First-principles data

r²SCAN+U predicts that B4Fe3LaO12 (space group #155) (absolute temperature 300 K) has a lattice thermal conductivity (κl) along [100] of 4.1 W/m·K, a κ_lat (b axis) of 4.1 W/m·K and a c-axis lattice thermal conductivity of 4.3 W/m·K.

r²SCAN+U predicts that CrGdO3 (space group #62) (absolute temperature 600 K) has a lattice thermal conductivity (κl) along [100] of 4.4 W/m·K, a κ_lat (b axis) of 4.5 W/m·K and a c-axis lattice thermal conductivity of 4.7 W/m·K.

r²SCAN gives BeMgP4Sn2 (space group #82) (absolute temperature 600 K) a phonon thermal conductivity (κph) of 9.2 W/m·K, a lattice thermal conductivity κ_pure of isotopically pure material of 9.5 W/m·K, a κL at 100 nm grain size of 4.5 W/m·K, a phonon thermal diffusivity Dph of 5.1 mm²/s, a CV of 1.78 MJ/(m³ K) and a heat-capacity-weighted anharmonic phonon linewidth as a percentage of frequency of 1.3.

r²SCAN predicts that CdN2Si (space group #122) (absolute temperature 300 K) has a lattice thermal conductivity (κl) along [100] of 26 W/m·K, a κ_lat (b axis) of 26 W/m·K and a c-axis lattice thermal conductivity of 23 W/m·K.

r²SCAN gives Zr3O3N2 (space group Cmcm) (at 300 K) a lattice thermal conductivity (κl) along [100] of 16 W/m·K, a κ_lat (b axis) of 12 W/m·K and a c-axis lattice thermal conductivity of 17 W/m·K.

r²SCAN predicts that B6GaO18ScSr6 (space group #148) (absolute temperature 300 K) has a phonon thermal conductivity (κph) of 2.7 W/m·K, a lattice thermal conductivity κ_pure of isotopically pure material of 2.7 W/m·K, a κL at 100 nm grain size of 2.1 W/m·K, a phonon thermal diffusivity Dph of 1.1 mm²/s, a CV of 2.35 MJ/(m³ K) and a heat-capacity-weighted anharmonic phonon linewidth as a percentage of frequency of 2.2.

r²SCAN predicts that LiO2Pr (space group #14) (absolute temperature 300 K) has a phonon thermal conductivity (κph) of 2.9 W/m·K, a lattice thermal conductivity κ_pure of isotopically pure material of 2.9 W/m·K, a κL at 100 nm grain size of 2.2 W/m·K, a phonon thermal diffusivity Dph of 1.1 mm²/s, a CV of 2.63 MJ/(m³ K) and a heat-capacity-weighted anharmonic phonon linewidth as a percentage of frequency of 6.5.

r²SCAN+rVV10 gives CsS4SiSm (space group #19) (absolute temperature 600 K) a phonon thermal conductivity (κph) of 0.56 W/m·K, a lattice thermal conductivity κ_pure of isotopically pure material of 0.56 W/m·K, a κL at 100 nm grain size of 0.51 W/m·K, a phonon thermal diffusivity Dph of 0.37 mm²/s, a CV of 1.49 MJ/(m³ K) and a heat-capacity-weighted anharmonic phonon linewidth as a percentage of frequency of 4.5.

r²SCAN+rVV10 predicts that FO3Re (space group #13) (absolute temperature 300 K) has a lattice thermal conductivity (κl) along [100] of 3.3 W/m·K, a κ_lat (b axis) of 0.93 W/m·K and a c-axis lattice thermal conductivity of 0.89 W/m·K.

r²SCAN predicts that delafossite CuO2Rh (space group #166) (absolute temperature 600 K) has a phonon thermal conductivity (κph) of 31 W/m·K, a lattice thermal conductivity κ_pure of isotopically pure material of 32 W/m·K, a κL at 100 nm grain size of 19 W/m·K, a phonon thermal diffusivity Dph of 9.6 mm²/s, a CV of 3.26 MJ/(m³ K) and a heat-capacity-weighted anharmonic phonon linewidth as a percentage of frequency of 1.4.

r²SCAN+U gives F3Fe (space group #227) (absolute temperature 600 K) a phonon thermal conductivity (κph) of 2.6 W/m·K, a lattice thermal conductivity κ_pure of isotopically pure material of 2.6 W/m·K, a κL at 100 nm grain size of 2.2 W/m·K, a phonon thermal diffusivity Dph of 1.2 mm²/s, a CV of 2.26 MJ/(m³ K) and a heat-capacity-weighted anharmonic phonon linewidth as a percentage of frequency of 6.3.

r²SCAN+rVV10 predicts that Al2AuCuTe4 (space group #82) (absolute temperature 300 K) has a phonon thermal conductivity (κph) of 1.4 W/m·K, a lattice thermal conductivity κ_pure of isotopically pure material of 1.4 W/m·K, a κL at 100 nm grain size of 0.85 W/m·K, a phonon thermal diffusivity Dph of 1.0 mm²/s, a CV of 1.38 MJ/(m³ K) and a heat-capacity-weighted anharmonic phonon linewidth as a percentage of frequency of 3.6.

r²SCAN gives CN2O4Pr2Si (space group #2) (absolute temperature 300 K) a phonon thermal conductivity (κph) of 2.4 W/m·K, a lattice thermal conductivity κ_pure of isotopically pure material of 2.5 W/m·K, a κL at 100 nm grain size of 2.0 W/m·K, a phonon thermal diffusivity Dph of 1.2 mm²/s, a CV of 2.11 MJ/(m³ K) and a heat-capacity-weighted anharmonic phonon linewidth as a percentage of frequency of 3.3.

r²SCAN predicts that HfN8Ti7 (space group #225) (absolute temperature 600 K) (remark: metallic, and in good metals electrons carry most of the heat; by r2SCAN, their part is 34 W/(m K) at 300 K; the lattice part leaves out scattering by electrons, so may be too high) has a phonon thermal conductivity (κph) of 8.6 W/m·K, a lattice thermal conductivity κ_pure of isotopically pure material of 8.8 W/m·K, a κL at 100 nm grain size of 5.6 W/m·K, a phonon thermal diffusivity Dph of 2.2 mm²/s, a CV of 3.91 MJ/(m³ K) and a heat-capacity-weighted anharmonic phonon linewidth as a percentage of frequency of 3.2.

r²SCAN gives PbZnF6 (space group R-3) (at 300 K) a phonon thermal conductivity (κph) of 4.2 W/m·K, a lattice thermal conductivity κ_pure of isotopically pure material of 4.2 W/m·K, a κL at 100 nm grain size of 3.3 W/m·K, a phonon thermal diffusivity Dph of 1.6 mm²/s, a CV of 2.59 MJ/(m³ K) and a heat-capacity-weighted anharmonic phonon linewidth as a percentage of frequency of 4.7.

r²SCAN gives NaO3RbTi (space group #15) (absolute temperature 600 K) a lattice thermal conductivity (κl) along [100] of 1.7 W/m·K, a κ_lat (b axis) of 1.5 W/m·K and a c-axis lattice thermal conductivity of 3.9 W/m·K.

r²SCAN+rVV10 gives Br2Yb (space group #60) (absolute temperature 300 K) a lattice thermal conductivity (κl) along [100] of 0.75 W/m·K, a κ_lat (b axis) of 0.82 W/m·K and a c-axis lattice thermal conductivity of 0.88 W/m·K.

r²SCAN predicts that CsP3Zn4 (space group #123) (absolute temperature 300 K) has a phonon thermal conductivity (κph) of 2.1 W/m·K, a lattice thermal conductivity κ_pure of isotopically pure material of 2.1 W/m·K, a κL at 100 nm grain size of 1.6 W/m·K, a phonon thermal diffusivity Dph of 1.1 mm²/s, a CV of 1.81 MJ/(m³ K) and a heat-capacity-weighted anharmonic phonon linewidth as a percentage of frequency of 5.1.

r²SCAN predicts that CoNa6S4 (space group #186) (absolute temperature 300 K) has a lattice thermal conductivity (κl) along [100] of 1.6 W/m·K, a κ_lat (b axis) of 1.6 W/m·K and a c-axis lattice thermal conductivity of 1.8 W/m·K.

r²SCAN gives YScO2Se (space group P21/m) (at 300 K) a phonon thermal conductivity (κph) of 7.6 W/m·K, a lattice thermal conductivity κ_pure of isotopically pure material of 7.7 W/m·K, a κL at 100 nm grain size of 5.2 W/m·K, a phonon thermal diffusivity Dph of 3.8 mm²/s, a CV of 1.99 MJ/(m³ K) and a heat-capacity-weighted anharmonic phonon linewidth as a percentage of frequency of 1.6.

r²SCAN+U gives Ca2MoO4 (space group #61) (absolute temperature 600 K) a lattice thermal conductivity (κl) along [100] of 3.4 W/m·K, a κ_lat (b axis) of 3.2 W/m·K and a c-axis lattice thermal conductivity of 2.9 W/m·K.

r²SCAN+U predicts that perovskite CrO3Sm (absolute temperature 600 K) has a lattice thermal conductivity (κl) along [100] of 4.3 W/m·K, a κ_lat (b axis) of 4.6 W/m·K and a c-axis lattice thermal conductivity of 4.6 W/m·K.

r²SCAN gives LiUO2(BO3) (space group P21/c) (at 600 K) a lattice thermal conductivity (κl) along [100] of 1.1 W/m·K, a κ_lat (b axis) of 1.6 W/m·K and a c-axis lattice thermal conductivity of 2.3 W/m·K.

r²SCAN predicts that PdF2 (space group Pa-3) (at 300 K) has a phonon thermal conductivity (κph) of 11 W/m·K, a lattice thermal conductivity κ_pure of isotopically pure material of 11 W/m·K, a κL at 100 nm grain size of 7.4 W/m·K, a phonon thermal diffusivity Dph of 3.7 mm²/s, a CV of 2.88 MJ/(m³ K) and a heat-capacity-weighted anharmonic phonon linewidth as a percentage of frequency of 1.2.

r²SCAN predicts that AlB2Fe2 MAB phase (absolute temperature 600 K) (remark: metallic, and in good metals electrons carry most of the heat; by PBEsol, their part is 23 W/(m K) at 300 K; the lattice part leaves out scattering by electrons, so may be too high) has a lattice thermal conductivity (κl) along [100] of 24 W/m·K, a κ_lat (b axis) of 13 W/m·K and a c-axis lattice thermal conductivity of 21 W/m·K.

r²SCAN predicts that CsGdMo2O8 (space group P2/c) (at 600 K) has a lattice thermal conductivity (κl) along [100] of 0.50 W/m·K, a κ_lat (b axis) of 0.85 W/m·K and a c-axis lattice thermal conductivity of 1.1 W/m·K.

r²SCAN+U gives double perovskite Lu2MnNiO6 (absolute temperature 300 K) a phonon thermal conductivity (κph) of 6.5 W/m·K, a lattice thermal conductivity κ_pure of isotopically pure material of 6.5 W/m·K, a κL at 100 nm grain size of 3.9 W/m·K, a phonon thermal diffusivity Dph of 2.1 mm²/s, a CV of 3.03 MJ/(m³ K) and a heat-capacity-weighted anharmonic phonon linewidth as a percentage of frequency of 1.8.

r²SCAN+U gives F6InMnMo (space group #163) (absolute temperature 300 K) a lattice thermal conductivity (κl) along [100] of 1.0 W/m·K, a κ_lat (b axis) of 1.0 W/m·K and a c-axis lattice thermal conductivity of 0.45 W/m·K.

r²SCAN gives double perovskite Ca2InNbO6 (absolute temperature 600 K) a lattice thermal conductivity (κl) along [100] of 2.6 W/m·K, a κ_lat (b axis) of 2.5 W/m·K and a c-axis lattice thermal conductivity of 2.7 W/m·K.

r²SCAN gives AlCaFGe (space group #129) (absolute temperature 600 K) a phonon thermal conductivity (κph) of 2.6 W/m·K, a lattice thermal conductivity κ_pure of isotopically pure material of 2.6 W/m·K, a κL at 100 nm grain size of 2.3 W/m·K, a phonon thermal diffusivity Dph of 1.2 mm²/s, a CV of 2.25 MJ/(m³ K) and a heat-capacity-weighted anharmonic phonon linewidth as a percentage of frequency of 4.4.

r²SCAN+rVV10 gives CuGaHg2Te4 (space group #121) (absolute temperature 300 K) a lattice thermal conductivity (κl) along [100] of 1.6 W/m·K, a κ_lat (b axis) of 1.6 W/m·K and a c-axis lattice thermal conductivity of 0.98 W/m·K.

r²SCAN gives BaTh(PO4)2 (space group C2/c) (at 300 K) a lattice thermal conductivity (κl) along [100] of 1.1 W/m·K, a κ_lat (b axis) of 1.7 W/m·K and a c-axis lattice thermal conductivity of 1.4 W/m·K.